Calculated properties

We ran PET-OMAD-S (machine-learned potential) on Rb2H2S (space group I4/mmm) and found that its B0 is 18 GPa.